First-principles data

HISS gives Al1 In2 N5 Y2 (space group R-3m) a frequency of the lowest Γ-point optical mode (negative values denote imaginary frequencies) of 81.15 cm^-1.
PET-OMAD-S (machine-learned potential) predicts that MgMoN2 (space group P63/mmc) (+3% biaxial strain in the (10-10) plane) has a frequency of the lowest Γ-point optical mode (negative values denote imaginary frequencies) of 106.9 cm^-1.